compound  symmetry  functional  result
Pd14SbY  P4/mmm  r²SCAN  Drude plasma frequency 3.20 eV; square root of the mean-square Fermi velocity 2.48 ×10⁵ m/s; ρ0λ product 13.7 ×10⁻¹⁶ Ω m²; ωp,min 2.88 eV; max. plasma freq. 3.35 eV; resistivity × MFP along the best axis 12.8 ×10⁻¹⁶ Ω m²
Ag2Ba8Sr  C2/m  r²SCAN  magnetization 0.028 T; spin polarisation at the Fermi level 7 %
Ag2GePbSe4  I222  r2SCAN+rVV10  mean energy of the filled germanium 4s states measured from the valence band edge -11.00 eV; number of electrons in occupied 4p states per Ge atom 2.3; number of electrons in occupied 4p states per Se atom 4.6; mean energy of the filled selenium 4p states measured from the valence band edge -3.90 eV
Pb2SbAt  R-3m  HSE  calculated band gap including spin-orbit coupling 0.00 eV